Computed values

Q: What does DFT-PBEsol give for a hexagonal Y$_{3}$RhIn$_{2}$Al$_{3}$(10$\bar{1}$0) slab in No. 189 (12.3 Å thin film)?
A: The electronic density of states near the Fermi level (within about 0.2 eV) is 0.797 states/eV per atom.

Q: What does r²SCAN+SOC give for an orthorhombic BaCa$_{2}$Au$_{2}$(010) slab in No. 36 (14.6 Å thin film) (remark: doubtful)?
A: The electronic density of states near the Fermi level (within about 0.2 eV) is 0.718 states/eV per atom.